Calculated properties

| Formula | System | Theory | Remark | Electron affinity [eV] |
|---|---|---|---|---|
| tungsten(IV) selenide (WSe₂) | 2D form, parallel bilayer, Se-on-W stacking | PBE+D3(BJ) | doubtful | 3.66 |
| bismuth triselenide (Bi₂Se₃) | 2D form, parallel-stacked bilayer with Se directly above non-interfacial Se | PBE+D4 | - | 5.09 |
| ordered In₀.₅Ga₀.₅Se | 2D form, bilayer, one layer rotated by 180°, Se directly above Se | PBEsol+D3(BJ) | doubtful | 4.23 |
| lead dichloride (PbCl₂) | 2D form, parallel bilayer, Cl-on-Pb stacking | HSE06@PBE | - | 3.99 |
| gallium(II) telluride (GaTe) | 2D form, bilayer, 0° twist, Te atop Te | PBE+D3(BJ) | - | 3.94 |
| calcium dichloride (CaCl₂) | 2D form, bilayer, one layer rotated by 180°, Cl directly above Cl | r2SCAN+D3(BJ) | - | 2.29 |
| cadmium(II) bromide (CdBr₂) | 2D form | r2SCAN+D3(BJ) | - | 3.60 |
| ZrAsBr | 2D form, bilayer, one layer rotated by 180°, As directly above As | r2SCAN | doubtful | 3.55 |
| molybdenum(IV) telluride (MoTe₂) | 2D form | PBEsol | - | 3.78 |
| Bi₂Te₂S | 2D form | rVV10 | - | 4.60 |
| Ga2TeSe | sheet, two layers, turned 180°, Te over a hollow | r2SCAN+rVV10 | doubtful | 4.46 |
| BiSbTe₃ | 2D form, 2L, θ = 180°, Te aligned over a deeper Te atom | PBE+D3(BJ) | - | 4.27 |
| ordered In₀.₅Ga₀.₅Te | 2D form, bilayer, 0° twist, Te atop Te | SCAN | doubtful | 4.21 |
| WSeTe | 2D form | r2SCAN | doubtful | 3.90 |
| platinum(IV) selenide (PtSe₂) | 2D form | LDA | - | 4.56 |
| Si₃H | 2D form | rev-vdW-DF2 | - | 3.93 |
| InGaS2 | sheet, two layers, turned 180°, S over In | PBEsol+D3(BJ) | doubtful | 4.94 |
| Bi2Se2Te | sheet | LAK | - | 4.42 |
| indium(II) telluride (InTe) | 2D form, 2L, θ = 180°, Te-over-hollow registry | r2SCAN | - | 3.90 |
| GeSb₂STe₃ | 2D form | LDA | doubtful | 4.57 |
| SnZnTe₂ | 2D form, parallel bilayer, Te-on-Zn stacking | PBE+D3(BJ) | doubtful | 5.36 |
| MoSeTe | sheet, two layers, parallel, Se over a hollow | LDA | doubtful | 3.70 |
| indium(II) selenide (InSe) | 2D form, bilayer, 0° twist, Se atop Se | LDA | - | 4.64 |
| InGaSSe | 2D form, parallel bilayer, Se-on-S stacking | r2SCAN | doubtful | 4.80 |
| SnZnSe₂ | 2D form, untwisted bilayer, Se facing a hollow of the other layer | PBE+D3(BJ) | doubtful | 5.58 |
| MoSSe | 2D form, 2L, θ = 180°, Se atop S | PBE | doubtful | 5.03 |
| gallium(II) selenide (GaSe) | 2D form, 2L, θ = 180°, Se atop Ga | revPBE+D3(BJ) | - | 3.85 |
| Bi₂SeTe₂ | 2D form | MS2 | doubtful | 4.84 |
| SnS2 | sheet, two layers, turned 180°, S over S | HSEsol | - | 5.15 |
| gallium monosulfide (GaS) | 2D form, parallel bilayer, S-on-Ga stacking | PBE+D3(BJ) | - | 3.91 |
| Ge₂SbBiSe₅ | 2D form, 2L, θ = 180°, Se atop Sb | LDA | doubtful | 5.04 |
| MoS2 | sheet, two layers, parallel, S over Mo | PBE+D3(BJ) | doubtful | 4.24 |